{"formula": "iseite (Mn₂Mo₃O₈)", "xc": "DFT-PBE", "net spin moment [Bohr magnetons per atom]": 0.00}